Calculated properties

Q: What does harmonic transition-state theory on r2SCAN+rVV10//rev-vdW-DF2 give for the reaction cyclo[C(CCH2)CHCH(O)CHCH]* → cyclo[C(CCH)CHCH(O)CHCH]* + H* on Ru(10-11) (remark: the same calculation in rev-vdW-DF2 missed its lab check on barriers)?
A: The log10 of the forward rate coefficient in s⁻¹ at 200 °C is 9.5, the log10 of the forward rate coefficient in s⁻¹ at 300 °C is 10.1, the log10 of the forward rate coefficient in s⁻¹ at 400 °C is 10.6 and the 300 °C reverse rate constant per site at unit coverages, log10(k/s⁻¹) is 5.1.